{"formula": "gaseous TiF2", "case": "name: titanium difluoride", "xc": "ωB97M-V//ωB97X-D3(BJ)", "Ti 4s contribution to the orbital from which the electron is removed in vertical ionisation [%]": 47, "Ti 3d contribution to the orbital from which the electron is removed in vertical ionisation [%]": 45, "share of the vertical-ionization hole orbital not accounted for by the isolated atoms' occupied shells [%]": 4, "RMS radius of the orbital vacated by vertical ionization [angstrom]": 1.5}